Simulation summary

r²SCAN run on Nb3MnN4 (space group No. 221) finished: volume = 10.5 Å³/atom
r²SCAN run on Al9Ga4Co13Mn6 (space group No. 166) finished: density = 6.92 g/cm³, cohesive energy = 4.20 eV/atom, states at Fermi level = 0.26 per eV per atom
HSE06 run on LaLiRb2Br6 (space group No. 225) finished: calculated band gap = 5.29 eV
r²SCAN run on Rh9Fe7 (space group No. 221) finished: net magnetic moment = 2.07 μB/atom
r2SCAN+U run on MnTiO2F2 (space group Pmmm) finished: largest atomic moment = 4.18 μB, magnetisation = 0.00 T, lead of parallel spins over the best other order = -22 meV per magnetic atom
PBE run on BiSeCl (space group No. 62) finished: volume = 32.0 Å³/atom
r²SCAN run on GaPO4 (space group C2221) finished: shear modulus = 25 GPa, Young's modulus = 52 GPa
r²SCAN run on V2CN (space group R-3m), no spin finished: calculated band gap = 0.00 eV
PBEsol run on Ruddlesden-Popper CoSr2O4 (remark: the magnetic order is undecided) finished: largest atomic moment = 1.50 μB, magnetisation = 0.27 T, size of the spin polarisation at Fermi level = 78 %, lead of parallel spins over the best other order = 0.0 meV per magnetic atom
DD-r2SCANH run on Si2ON2 (space group I4/m) finished: excess of the least direct gap over the band gap by DD-r2SCANH = 0.00 eV
PBE run on BeCaF4 (space group No. 141) finished: density = 2.77 g/cm³, cohesive energy = 5.33 eV/atom
r2SCAN+U run on Fe2AgNa3O6 (space group No. 12) finished: net magnetic moment = 0.00 μB/atom